DFT results

At the RPBE level, Ti replacing Ni at the Σ3 (111)[1-10] symmetrical tilt grain boundary in C1 NiSi2 (one impurity atom per 0.88 nm²) (remark: not checked against measurements; a lower, rearranged form isn't counted; the solute relaxes over 1 Å off that site) shows a segregation energy from its most stable form, off the lattice sites beside an empty Ni site, in bulk NiSi2 (negative if bound) (most stable site) of -0.65 eV.